1. pristine Σ9(221) Mo GB: LDA (CP2K, unrelaxed, basis: double-ζ polarised) grain boundary specific resistivity 0.888 fΩ m²
2. Si jump around site 29 (Si-O-Si bond angles of 155° and 155°) along O-Si⁴⁺-O in Si(110)/SiO2 interface model C strained by -4.0%: PET-MAD (a learned potential) defect formation energy E_form, taking the atom in crystalline silicon as the reference 5.55 eV, hopping barrier 0.638 eV
3. B hopping along Si²⁺-N(for O)-C(for Si⁴⁺) at a Si(001)/SiO2 interface, model B (across 20: Si-O-Si 149°): PET-MAD (a learned potential) energy difference for the hop (final minus initial) -0.704 eV, hopping barrier 0 eV
4. Σ5(210) grain boundary of Cu doped interstitially with C at site 2: LDA (SIESTA, unrelaxed, basis: double-ζ polarised, mesh ang: 28, transmission mesh ang: 130) grain boundary specific resistivity 0.7958 fΩ m²
5. Ge-site As impurity in the a-Ti0.50(Si,Ge)0.50 contact layer on Si0.5Ge0.5 (sample 6, site 6, coordination shell: 5 Ti, 2 Si): HSE06 + spin-orbit coupling E_seg relative to the bulk -1.18 eV, electron barrier height shift -0.019 eV
6. O2 on the clean (111) face of platinum at an applied strain of +3%: r²SCAN (VASP) E_a for O2 dissociation 0.00 eV, O2 adsorption energy (dissociative) -3.02 eV, surface work function φ prior to O2 adsorption 5.72 eV
7. -4.9%-strained Re/Ir/Pd(111) surface (one Re layer) with adsorbed oxygen: the mean of r²SCAN and BEEF-vdW O adsorption energy at 1/4 ML coverage -3.07 eV, adsorption energy of oxygen on increasing the coverage from 1/4 to 1/2 ML -2.99 eV, differential O adsorption energy from 1/2 to 1 ML -2.71 eV, work-function change Δφ at 1/4 monolayer 0.06 eV, ν_⊥(O) at 1/4 ML 569 1/cm, E(swapped) − E(unswapped) for the top two layers under oxygen 0.62 eV atom⁻¹
8. tin dopant replacing silicon at site 1 of atomic plane 4 (coordinated by 4 Si) at the interface between silicon and amorphous Mo0.33Si0.67, sample 3: a tunnelling model on r²SCAN (VASP, relaxed, force limit: 0.01) log10(contact resistivity in ohm-cm²) -8.93
9. iridium (111) surface with adsorbed O from an O2 exposure of 100 × 10⁻⁶ Torr·s at 300 K: kinetic Monte Carlo on BEEF-vdW (VASP) O coverage 0.55 ML
10. silver (111) surface with adsorbed O from an O2 exposure of 3 × 10⁻⁶ Torr·s at 350 K: kinetic Monte Carlo on PET-MAD (a learned potential) O coverage 0.16 ML
11. Ir Σ11(113) grain boundary with S at interstitial site 1: PET-MAD (a learned potential) mean segregation energy ΔE_seg per point defect -0.762 eV, γ_GB -0.537 J/m^2, grain boundary expansion 1.14 Å
12. Σ5(310) grain boundary in Mo with C in hole 1 and C in hole 3 and C for its roomy atom and C for its tight atom: PET-MAD (a learned potential) mean segregation energy ΔE_seg per point defect -0.945 eV, grain boundary expansion 1.47 Å
13. oxygen on a monolayer of Ru on Au(111): the mean of r²SCAN and BEEF-vdW O adsorption energy at 1/4 ML coverage -3.98 eV, adsorption energy of oxygen on increasing the coverage from 1/4 to 1/2 ML -3.24 eV, differential O adsorption energy from 1/2 to 1 ML -2.53 eV, work-function change Δφ at 1/4 monolayer -0.15 eV, ν_⊥(O) at 1/4 ML 348 1/cm, E(swapped) − E(unswapped) for the top two layers under oxygen 1.1 eV atom⁻¹
14. boron migrating across site 32 along the Si²⁺-N-Ge bridge in +7.0%-strained Si(001)/SiO2 interface model B (bridging O replaced by N and Si⁴⁺ by Ge, Si-O-Si angle of 168°): PET-MAD (a learned potential) energy difference for the hop (final minus initial) -0.359 eV, hopping barrier 2.25 eV
15. gallium dopant replacing silicon at site 1 of atomic plane 3 (coordinated by 4 Si) at the interface between silicon and amorphous Ti0.50Si0.50, sample 2: HSE06 + spin-orbit coupling E_seg relative to the bulk -1.31 eV, electron barrier height shift 0.256 eV
16. C hopping along Si⁰-Si³⁺-O at a Si(001)/SiO2 interface, model A (entry 25: Si-Si 2.34 Å, Si-O-Si 140°): PET-MAD (a learned potential) energy difference for the hop (final minus initial) 3.67 eV, hopping barrier 3.97 eV
17. form II of the (11-23) grain boundary in Ru: LDA (CP2K, on a learned potential's structure) grain boundary specific resistivity 0.6466 fΩ m²
18. Se diffusing via the O-Si⁴⁺-O path in a-SiO2 strained by -2.1% (model B, site 47, Si-O-Si bond angles of 129° and 137°): PET-MAD (a learned potential) energy difference for the hop (final minus initial) 1.07 eV, hopping barrier 1.42 eV
19. Li hopping along O-Si⁴⁺-O at a Si(001)/SiO2 interface, model B (around 30: Si-O-Si 153° and 157°) with charge +1: r²SCAN (CP2K, on a learned potential's structure) energy difference for the hop (final minus initial) -0.142 eV, hopping barrier 0.268 eV
20. Cu Σ11(332) grain boundary with O at interstitial site 1: DFT (r2SCAN) mean segregation energy ΔE_seg per point defect -1.01 eV, γ_GB 0.251 J/m^2, grain boundary expansion 0.326 Å, grain boundary specific resistivity 0.4898 fΩ m²
21. insertion C(OH)(CH3) + H3C–SnH3 → H3C–C(OH)(CH3)–SnH3: r²SCAN (PySCF) ΔE‡ for insertion 24.24 kJ/mol, energy of reaction -230.81 kJ/mol, singlet-triplet energy gap ΔE_ST of the attacker 83.94 kJ/mol
22. a Σ27(115) grain boundary in Cu with S for its tight atom, in a 2-fold cell: DFT (r2SCAN) mean segregation energy ΔE_seg per point defect -0.362 eV, grain boundary expansion 0.580 Å
23. B migration along the Si⁰-Ge-O path with Ge replacing Si²⁺ at the Si(001)/SiO2 interface under -5.0% strain (model A, entry 32, Si-Si bond length 2.36 Å, Si-O-Si bond angle 142°): PET-MAD (a learned potential) defect formation energy E_form, taking the atom in crystalline silicon as the reference 3.36 eV, energy difference for the hop (final minus initial) -1.03 eV
24. a (11-21) grain boundary in Ru with F in hole 1 and C in hole 3: PET-MAD (a learned potential) mean segregation energy ΔE_seg per point defect -0.526 eV, grain boundary expansion 0.963 Å